Calculated properties

At the r2SCAN level, Cu2S3SeSiZn (Cm, #8) shows a static dielectric constant of 9.5.